First-principles data

An In atom (bonded to 5 O; 3.82 Å from the defect) at interstitial H (charge -1; as H on metal; nearest metals Zn at 1.6 Å, Ga at 1.9 Å, Zn at 2.7 Å, Zn at 3.0 Å and Zn at 3.6 Å) in glassy InGaZnO4 was studied in LAK on r2SCAN geometries (remark: such values missed their lab check, which had only other elements; a learned potential made the glass; usually not the lowest form at this charge), where its quadrupole coupling C_Q of ¹¹⁵In equals 191 MHz.